Computed values

formula & symmetry & case & method & fractional contribution of the defect's oxygen atom to the kinetic energy of the mode & kinetic energy fraction of the mode localized on a Ge neighbor at 1.77 Å from the defect O & kinetic energy fraction of the mode localized on a Ge neighbor at 1.79 Å from the defect O & angle of the mode eigenvector to a ⟨111⟩ axis at the defect's oxygen atom [deg] \\
\hline
diamond-cubic germanium & No. 227 & interstitial O paired with a substitutional Ga dopant, at the measured lattice, charge -1, C1 but nearly Cs symmetry, local vibrational mode: the highest of 2, an asymmetric Ge-O-Ge stretch & r²SCAN & 0.91 & 0.05 & 0.04 & 1 \\